DFT results

Compound; Space group; System; Method; Result
LaWBO6; P21; -; DFT (r2SCAN); net spin moment 0.00 Bohr magnetons per atom
rhombohedral ZnNiO₂; R-3m, #166; -; r2SCAN+U; B_0 202 GPa
cubic Co₈N; Fm-3m, #225; (111)-oriented surface; DFT (r2SCAN); E_surf 2.01 J m⁻²
rhombohedral Au₆Cd₈Al; R-3, #148; (2-1-13)-oriented surface; DFT (r2SCAN); E_surf 0.68 J m⁻²